Compound, Symmetry, Case, Theory, Remark, Result
orthorhombic Ba-Pt-Cd compound BaPtCd2, No. 63, "r²SCAN meta-GGA geometry, axes labelled b, c, a from longest to shortest", r²SCAN + Boltzmann transport with a constant mean free path, "this method missed its lab check; a component's sign depends on the scattering that is assumed; the bands' parts of the mean Hall coefficient nearly cancel, so unequal scattering could change even its sign; so anisotropic that a polycrystal's value can lie far from the mean", "low-field Hall coefficient R0 for H ∥ a at T = 295 K 6.76 ×10⁻¹⁰ m³/C; 295 K ordinary Hall coeff. (low field, B along b, − for electrons, + for holes) -0.165 ×10⁻¹⁰ m³/C; 295 K low-field ordinary Hall coefficient (B along c, electrons negative, holes positive) -1.92 ×10⁻¹⁰ m³/C; direction-averaged ordinary low-field Hall coefficient RH at 295 K (negative for electrons) 1.56 ×10⁻¹⁰ m³/C"
Sc3NiC4, Immm, "r2SCAN structure, axes a < b < c", LAK + Boltzmann transport with a constant mean free path, the same calculation in r2SCAN missed its lab check; the mean Hall coefficient's sign depends on the scattering that is assumed; so anisotropic that a polycrystal's value can lie far from the mean, "low-field Hall coefficient R0 for H ∥ a at T = 295 K 4.16 ×10⁻¹⁰ m³/C; 295 K ordinary Hall coeff. (low field, B along b, − for electrons, + for holes) -0.835 ×10⁻¹⁰ m³/C; 295 K low-field ordinary Hall coefficient (B along c, electrons negative, holes positive) 3.16 ×10⁻¹⁰ m³/C; direction-averaged ordinary low-field Hall coefficient RH at 295 K (negative for electrons) 2.16 ×10⁻¹⁰ m³/C"
ScPtIn, P-62m, r2SCAN structure, PBEsol + Boltzmann transport with a constant mean free path, the same calculation in r2SCAN missed its lab check; so anisotropic that a polycrystal's value can lie far from the mean, "low-field Hall coefficient R0 for H ∥ a at T = 295 K 2.17 ×10⁻¹⁰ m³/C; 295 K low-field ordinary Hall coefficient (B along c, electrons negative, holes positive) 9.40 ×10⁻¹⁰ m³/C; direction-averaged ordinary low-field Hall coefficient RH at 295 K (negative for electrons) 4.58 ×10⁻¹⁰ m³/C"
B2 ScCd, Pm-3m, -, RPBE + Boltzmann transport with electron-phonon scattering, the same calculation in r2SCAN missed its lab check on Hall coefficients for a constant mean free path; may not be converged, "normal Hall coefficient at 295 K (low field, negative for n-type conduction) 0.063 ×10⁻¹⁰ m³/C; μ_Hall (T = 295 K, e-ph scattering only) 0.33 cm²/(V s)"
Pt5CdP, P4/mmm, r2SCAN structure, LAK + Boltzmann transport with a constant mean free path, the same calculation in r2SCAN missed its lab check; a component's sign depends on the scattering that is assumed, "low-field Hall coefficient R0 for H ∥ a at T = 295 K 4.88 ×10⁻¹⁰ m³/C; 295 K low-field ordinary Hall coefficient (B along c, electrons negative, holes positive) 2.35 ×10⁻¹⁰ m³/C; direction-averaged ordinary low-field Hall coefficient RH at 295 K (negative for electrons) 4.04 ×10⁻¹⁰ m³/C"
trigonal Ta2N (tantalum nitride), No. 162, geometry optimized at the r²SCAN level, r²SCAN with spin–orbit coupling + Boltzmann transport with a constant mean free path, the same calculation in r2SCAN missed its lab check; so anisotropic that a polycrystal's value can lie far from the mean, "low-field Hall coefficient R0 for H ∥ a at T = 295 K -0.654 ×10⁻¹⁰ m³/C; 295 K low-field ordinary Hall coefficient (B along c, electrons negative, holes positive) -0.058 ×10⁻¹⁰ m³/C; direction-averaged ordinary low-field Hall coefficient RH at 295 K (negative for electrons) -0.456 ×10⁻¹⁰ m³/C"
hexagonal CaZnSi (calcium zinc silicide), No. 194, geometry optimized at the r²SCAN level, HSE06 + Boltzmann transport with a constant mean free path, "the same calculation in r2SCAN missed its lab check; its Fermi surface is small, so slight doping could change this greatly; the mean Hall coefficient's sign depends on the scattering that is assumed", "low-field Hall coefficient R0 for H ∥ a at T = 295 K -145 ×10⁻¹⁰ m³/C; 295 K low-field ordinary Hall coefficient (B along c, electrons negative, holes positive) 132 ×10⁻¹⁰ m³/C; direction-averaged ordinary low-field Hall coefficient RH at 295 K (negative for electrons) -52.4 ×10⁻¹⁰ m³/C"
hexagonal Mg-In compound Mg3In, No. 194, geometry optimized at the r²SCAN level, r²SCAN + Boltzmann transport with a constant mean free path, this method missed its lab check; the mean Hall coefficient's sign depends on the scattering that is assumed, "low-field Hall coefficient R0 for H ∥ a at T = 295 K -0.663 ×10⁻¹⁰ m³/C; 295 K low-field ordinary Hall coefficient (B along c, electrons negative, holes positive) -2.15 ×10⁻¹⁰ m³/C; direction-averaged ordinary low-field Hall coefficient RH at 295 K (negative for electrons) -1.16 ×10⁻¹⁰ m³/C"
rocksalt ZrC, -, -, RPBE + Boltzmann transport with electron-phonon scattering, the same calculation in r2SCAN missed its lab check on Hall coefficients for a constant mean free path, "normal Hall coefficient at 295 K (low field, negative for n-type conduction) 3.56 ×10⁻¹⁰ m³/C; μ_Hall (T = 295 K, e-ph scattering only) 19 cm²/(V s)"
SrAl2H2, P-3m1, r2SCAN structure, r²SCAN with spin–orbit coupling + Boltzmann transport with a constant mean free path, the same calculation in r2SCAN missed its lab check; the mean Hall coefficient's sign depends on the scattering that is assumed, "low-field Hall coefficient R0 for H ∥ a at T = 295 K -93.6 ×10⁻¹⁰ m³/C; 295 K low-field ordinary Hall coefficient (B along c, electrons negative, holes positive) 35.0 ×10⁻¹⁰ m³/C; direction-averaged ordinary low-field Hall coefficient RH at 295 K (negative for electrons) -50.7 ×10⁻¹⁰ m³/C"
hexagonal BaCuAs (barium copper arsenide), No. 194, geometry optimized at the r²SCAN level, r²SCAN with spin–orbit coupling + Boltzmann transport with a constant relaxation time, "the same calculation in r2SCAN missed its lab check on Hall coefficients for a constant mean free path; without dispersion, so weakly bound layers or chains may lie too far apart; its Fermi surface is small, so slight doping could change this greatly; it has a gap, or nearly one, in some functional, so may be no metal; the mean Hall coefficient's sign depends on the scattering that is assumed; so anisotropic that a polycrystal's value can lie far from the mean", "low-field Hall coefficient R0 for H ∥ a at T = 295 K -31.5 ×10⁻¹⁰ m³/C; 295 K low-field ordinary Hall coefficient (B along c, electrons negative, holes positive) 384 ×10⁻¹⁰ m³/C; direction-averaged ordinary low-field Hall coefficient RH at 295 K (negative for electrons) 107 ×10⁻¹⁰ m³/C"
ZrRe2, P63/mmc, r2SCAN structure, HSE06 + Boltzmann transport with a constant relaxation time, the same calculation in r2SCAN missed its lab check on Hall coefficients for a constant mean free path, "low-field Hall coefficient R0 for H ∥ a at T = 295 K -0.929 ×10⁻¹⁰ m³/C; 295 K low-field ordinary Hall coefficient (B along c, electrons negative, holes positive) 4.66 ×10⁻¹⁰ m³/C; direction-averaged ordinary low-field Hall coefficient RH at 295 K (negative for electrons) 0.935 ×10⁻¹⁰ m³/C"